compound  space group  case  functional  result
TiPbCl6  R3  atomically thin sheet, 2 ML  PBE+D3(BJ)  mean distance to the nearest neighbour 2.420 Å; height between the outermost atoms 8.352 Å; mean spacing of the layers 5.506 Å
MnAsO3  R3m  (11-20) surface, 8.2 Å thick film  PBEsol  mean distance to the nearest neighbour 1.844 Å; distance between the film's outermost nuclei 7.781 Å; shortest distance between two atoms 1.782 Å
2H-tantalum disulphide  P63/mmc  atomically thin sheet, 4 ML  PBE+D3(BJ)  mean distance to the nearest neighbour 2.468 Å; height between the outermost atoms 21.19 Å; mean spacing of the layers 6.016 Å
Cu3Ag2Ni  C2/m  (100) surface, 4.0 Å thick film  PBEsol  mean distance to the nearest neighbour 2.516 Å; distance between the film's outermost nuclei 2.908 Å; shortest distance between two atoms 2.485 Å